According to PBEsol, Al2 Cu1 Rh1 (P4/mmm, tetragonal) (+1% biaxial strain in the (001) plane) has a perpendicular strain ε_⊥ along the (001) normal of -1.329 %.

According to PBE, Bi2 Br1 Eu1 O4 (P4/mmm, tetragonal) (+2.4% biaxial strain in the (001) plane) has a perpendicular strain ε_⊥ along the (001) normal of -1.685 %.

According to PBEsol, Co3 Pd2 (R-3m, rhombohedral) (-0.8% biaxial strain in the (001) plane) has a perpendicular strain ε_⊥ along the (001) normal of 0.527 %.

At the PBEsol level, Re3Mn3In2C2 (P-4m2) (-3% biaxial strain in the (001) plane) (remark: not the ground state) shows a perpendicular strain ε_⊥ along the (001) normal of 1.905 %.

According to PBE, Ge1 O6 Pb1 Ti2 (I4mm, tetragonal) (-2% biaxial strain in the (001) plane) has a perpendicular strain ε_⊥ along the (001) normal of 3.283 %.

At the PBE level, Ruddlesden–Popper Li2SrNb2O7 (I4/mmm, tetragonal) (-2% biaxial strain in the (001) plane) shows a perpendicular strain ε_⊥ along the (001) normal of 2.726 %.

At the PBE level, roquesite (CuInS2) (-1% biaxial strain in the (001) plane) shows a perpendicular strain ε_⊥ along the (001) normal of 1.289 %.

At the PBE level, Co1 Ta2 (I4/mcm, tetragonal) (-1% biaxial strain in the (001) plane) shows a perpendicular strain ε_⊥ along the (001) normal of 0.779 %.

According to PBEsol, Ba1 O9 Sn3 Sr2 (P4/mmm, tetragonal) (+0.8% biaxial strain in the (001) plane) has a perpendicular strain ε_⊥ along the (001) normal of -0.430 %.

According to r2SCAN, Ba2 Cu3 Lu1 O6 (P4/mmm, tetragonal) (-1.6% biaxial strain in the (001) plane) has a perpendicular strain ε_⊥ along the (001) normal of 1.452 %.

At the r2SCAN level, TaNbCN (P4/mmm) (+2.4% biaxial strain in the (001) plane) shows a perpendicular strain ε_⊥ along the (001) normal of -0.824 %.

According to PBE, SnGeSe4 (I-4) (+0.75% biaxial strain in the (001) plane) has a perpendicular strain ε_⊥ along the (001) normal of -0.770 %.